Simulation summary

## rutile GeO2 (P42/mnm) with Mo on 2.08% of the Ge sites (7.5×10²⁰ cm⁻³), periodic array of neutral dopants, at the undoped r2SCAN lattice, no spin-orbit coupling
r²SCAN results
remark: not checked against measurements
average energy of the lowest minority-spin Mo d-like level in the conduction band referenced to the VBM: 3.57 eV
low-energy edge of the first minority-spin molybdenum d level in the conduction band, referenced to the valence band top: 3.44 eV
lowest minority-spin Mo d CB resonance, upper edge above E_v: 3.67 eV
electron filling of the lowest spin-minority Mo d-derived level in the conduction band: 0.0 %
Mo character of the lowest minority spin Mo d-derived conduction-band level: 78 %